r²SCAN ΔSCF on r²SCAN+rVV10 geometries gives a surface O atom (bonded to 2 Hf, and to Hf of the adsorbate; level with the adsorbate-free surface's top heavy atom) beside the adsorbed product of the step HfCp(NMe2)3 → Hf(C5H5)(NMe2)2* + NMe2* on clean monoclinic HfO2(-111) slab (θ = 0.76 nm⁻²) (remark: its lab check passed, but had no case like this; the product may have lower forms) a core-level O 1s binding energy (from the vacuum level of the adsorbate-free surface, calibrated to one measured line) of 535.20 eV, a core-level O 1s binding-energy shift (relative to the substrate's own line) of -0.28 eV, an initial-state part of the O 1s shift (relative to the substrate's own line) of -0.35 eV and a final-state (screening) part of the O 1s shift (relative to the substrate's own line) of 0.07 eV.

HSE06 ΔSCF on r²SCAN+rVV10 geometries gives a surface O atom (bonded to H and 2 Al, and to Al of the adsorbate; donating an H bond to O; 0.1 Å below the adsorbate-free surface's top heavy atom) beside the adsorbed product of the step O-AlMe2* + O3 → O-AlMe(OOOMe)* (earlier: AlMe3 monomer binds at O-H and loses Me as CH4) on hydroxylated α-Al2O3(0001), with 15.3 bridging OH per nm² (coverage 0.73 per nm²) (remark: its lab check passed, but had no case like this; the product may have lower forms) a core-level O 1s binding energy (from the vacuum level of the adsorbate-free surface, calibrated to one measured line) of 535.83 eV and a core-level O 1s binding-energy shift (relative to the substrate's own line) of 1.67 eV.

r²SCAN ΔSCF on r²SCAN+rVV10 geometries gives an O atom (bonded to C, and to 2 Al of the surface) of intact adsorbed acetone on pristine NiAl(110) (θ = 1.08 nm⁻²) (remark: its lab check passed, but had no case like this) a core-level O 1s binding energy (from the Fermi level, calibrated to one measured line) of 531.17 eV.

r²SCAN ΔSCF on r²SCAN+rVV10 geometries predicts that a surface O atom (bonded to Si, and to Hf of the adsorbate; 0.1 Å above the adsorbate-free surface's top heavy atom) beside reacted HfCp2Me2 (split into C11H13Hf (on O) and CH3 (on Si)) on dried a-SiO2 with strained, exposed Si atoms and 1.4 free OH groups per nm² (θ = 0.69 nm⁻²) (remark: its lab check passed, but had no case like this; one small patch, and a learned potential made the glass; the surface is metastable, as it has a lower form; other products may be lower) has a core-level O 1s binding energy (from the vacuum level of the adsorbate-free surface, calibrated to one measured line) of 536.37 eV, a core-level O 1s binding-energy shift (relative to the substrate's own line) of -1.80 eV, an initial-state part of the O 1s shift (relative to the substrate's own line) of -1.07 eV and a final-state (screening) part of the O 1s shift (relative to the substrate's own line) of -0.73 eV.

PBEsol ΔSCF on r²SCAN+rVV10 geometries gives a surface O atom (bonded to 3 Ti; 1.1 Å below the surface's top heavy atom; one of 12 alike) of bare r-TiO2(110) (rutile phase) a core-level O 1s binding energy (from the vacuum level, calibrated to one measured line) of 536.17 eV and a core-level O 1s binding-energy shift (relative to the substrate's own line) of 0.05 eV.

PBEsol ΔSCF on r²SCAN+rVV10 geometries predicts that a surface O atom (bonded to 3 Ir, and to W of the adsorbate; 0.1 Å above the adsorbate-free surface's top heavy atom) beside reacted W(CO)6 (split into C4O4W (on Ir and O) and 2 × CO (on Ir)) on Ir(111) with one fcc-bound O atom per four top-layer Ir atoms (2×2 periodicity) (θ = 0.98 nm⁻²) (remark: its lab check passed, but had no case like this; other products may be lower) has a core-level O 1s binding energy (from the Fermi level, calibrated to one measured line) of 530.55 eV.

PBEsol ΔSCF on r²SCAN+rVV10 geometries gives an O atom (bonded to C, and to 2 Ru of the surface) of intact adsorbed HCHO on Ru(0001), with a quarter layer of O in hcp hollows (2×2) (coverage 0.99 per nm²) a core-level O 1s binding energy (from the Fermi level, calibrated to one measured line) of 530.82 eV.

RPBE ΔSCF on r²SCAN+rVV10 geometries gives a surface O atom (bonded to 3 Ti; 0.1 Å below the adsorbate-free surface's top heavy atom; one of 3 alike) beside reacted Sn(NMe2)4 (split into C6H20N3Sn (with H2 from the slab, with no bond to the surface) and C2H7N (with H from the slab, with no bond to the surface)) on (111) face of TiN with a full O adlayer, one-third H-capped, occupying the positions of the missing next N layer (θ = 1.08 nm⁻²) (remark: its lab check passed, but had no case like this; an idealized termination; other products may be lower) a core-level O 1s binding energy (from the Fermi level, calibrated to one measured line) of 529.95 eV.

r²SCAN ΔSCF on r²SCAN+rVV10 geometries predicts that an O atom (in Cl2HMoO2; bonded to Mo) of reacted MoO2Cl2 (split into Cl2MoO (on H and Si) and O (on Si)) on (111) face of silicon whose topmost atoms each carry a single hydrogen atom (θ = 0.87 nm⁻²) (remark: its lab check passed, but had no case like this; other products may be lower; less sure, as electrons probably drifted into a level that the hole pulls down) has a core-level O 1s binding energy (from the vacuum level of the adsorbate-free surface, calibrated to one measured line) of 535.69 eV.

PBEsol ΔSCF on r²SCAN+rVV10 geometries gives an O atom (in CH3O3S; bonded to S, and to 3 Mg of the surface) of the adsorbed product of the step OH* + MeSO3H → O3SMe* + H2O on hydroxylated MgO(111), with 13.1 bridging OH per nm² (coverage 1.09 per nm²) (remark: its lab check passed, but had no case like this; the product may have lower forms) a core-level O 1s binding energy (from the vacuum level of the adsorbate-free surface, calibrated to one measured line) of 535.49 eV and a core-level O 1s binding-energy shift (relative to the substrate's own line) of 3.13 eV.

PBEsol ΔSCF on r²SCAN+rVV10 geometries gives an O atom (in C5HF6O2; bonded to C, and to Ga of the surface; one of 2 alike) of reacted hexafluoroacetylacetone (enol) (split into C5HF6O2 (on Ga) and H (on O)) on a-InGaZnO4 with OH coverage of 6.9 nm⁻² (θ = 0.86 nm⁻²) (remark: its lab check passed, but had no case like this; one small patch, and a learned potential made the glass; the surface is metastable, as it has a lower form; other products may be lower) a core-level O 1s binding energy (from the vacuum level of the adsorbate-free surface, calibrated to one measured line) of 537.12 eV and a core-level O 1s binding-energy shift (relative to the substrate's own line) of 2.48 eV.

PBEsol ΔSCF on r²SCAN+rVV10 geometries predicts that a surface O atom (bonded to 3 Mo, and to W of the adsorbate; 0.1 Å above the adsorbate-free surface's top heavy atom; one of 2 alike) beside the adsorbed product of the step WF6 → WF5* + F* on 0.5 ML O(3-fold hollow)/Mo(110)-(2×1) (θ = 0.89 nm⁻²) (remark: its lab check passed, but had no case like this; the product may have lower forms) has a core-level O 1s binding energy (from the Fermi level, calibrated to one measured line) of 531.27 eV.

HSE06 ΔSCF gives the mean line of the regular O atoms inside the amorphous HfO2 in a stack of In-terminated InP(001) capped with HfO2 (remark: one small model of the interface) a core-level O 1s binding energy (from the valence band maximum of InP, calibrated to one measured line) of 529.05 eV.

PBEsol ΔSCF on r²SCAN+rVV10 geometries gives an O atom (bonded to C, and to Zn of the surface) of intact adsorbed acetic acid on hydroxylated (0001) slab of wurtzite ZnO (bridging OH: 5.6 nm⁻²) (θ = 0.92 nm⁻²) (remark: the slab has an unscreened polarization field; the slab's own field lowers the top's lines by roughly 0.2 eV against the substrate's; at best metastable, as a reacted form is lower; a bond of the surface opens) a core-level O 1s binding energy (from the vacuum level of the adsorbate-free surface, calibrated to one measured line) of 533.93 eV and a core-level O 1s binding-energy shift (relative to the substrate's own line) of 0.40 eV.

r²SCAN ΔSCF gives an O atom (bonded to 1 Ti at 1.79 Å and 2 Al at 1.93 to 1.97 Å; 3.0 Å from the defect's centre; 1.9 Å into the amorphous Al2O3 from the electrode's outer plane) at O on N's site (in the electrode's outer plane) in a stack of a-Al2O3 between two TiN(001) contacts (5.2 extra O/nm²) (remark: atoms' shifts narrowly missed their lab check; one small model of the interface; the stack has a lower, rebuilt form; the oxide's binding energies are probably too high) a core-level O 1s binding energy (from the Fermi level, calibrated to one measured line) of 530.07 eV.

PBEsol ΔSCF on r²SCAN+rVV10 geometries predicts that an O atom (in OH; bonded to H, and to Si of the surface; donating an H bond to N) of reacted atomic O (turned into OH (with H from the slab, on Si)) on β-Si3N4(0001) with 6.0 Si-H and 6.0 NH per nm² (θ = 0.67 nm⁻²) (remark: its lab check passed, but had no case like this; other products may be lower) has a core-level O 1s binding energy (from the vacuum level of the adsorbate-free surface, calibrated to one measured line) of 536.47 eV.

HSE06 ΔSCF on r²SCAN+rVV10 geometries gives an O atom (in ClMoO2; bonded to Mo) of the adsorbed product of the step O-H* + MoO2Cl2 → O-MoO2Cl* + HCl on hydroxyl-covered hexagonal La2O3(0001) bearing 10.0 OH groups per square nanometer (θ = 0.83 nm⁻²) (remark: its lab check passed, but had no case like this; one of several forms of this termination; the surface is metastable, as it has a lower form; the product may have lower forms; a little less sure, as it converged slowly) a core-level O 1s binding energy (from the vacuum level of the adsorbate-free surface, calibrated to one measured line) of 534.63 eV.

PBEsol ΔSCF on r²SCAN+rVV10 geometries gives an O atom (bonded to C and Hf; accepting an H bond from O; one of 4 alike) of intact adsorbed Hf(OMe)4 on 4H-SiC(0001) surface whose top silicon atoms each carry one chemisorbed OH (θ = 1.02 nm⁻²) (remark: its lab check passed, but had no case like this; an idealized termination) a core-level O 1s binding energy (from the vacuum level of the adsorbate-free surface, calibrated to one measured line) of 535.75 eV.